DFT results

Formula & Space group & System & Method & min. pitch of two adjacent waveguides operating at 1550 nm [nm] \\
\hline
monoclinic BeAs2 & #15 & - & MPB, on r2SCAN with the gap of HSE06 & 1024 \\
W4B4Se11S & P-3m1 & - & MPB, on r2SCAN+rVV10 with the gap of HSE06 & 1033 \\
rhombohedral TaNS & #166 & - & MPB, on r2SCAN with the gap of HSE06 & 1094 \\
trigonal W6B2Se6S9 & #157 & - & MPB, on r2SCAN+rVV10 with the gap of HSE06 & 1014 \\
trigonal Cd2MgGeTe2Se2 & #156 & - & MPB, on r2SCAN+rVV10 with the gap of HSE06 & 1088 \\
cubic BeLiSb & #216 & - & MPB, on r2SCAN with the gap of HSE06 & 1048 \\
hexagonal V2OsN6H6 & #193 & - & MPB, on r2SCAN+rVV10 with the gap of HSE06 & 1018 \\
trigonal WBSe3 & #164 & - & MPB, on r2SCAN+rVV10 with the gap of HSE06 & 1008 \\
YAsO3 & P21/c & gap: HSE06, wavelength: 1550, height: 310 & MPB, on r2SCAN+rVV10 with the gap of HSE06 & 2370 \\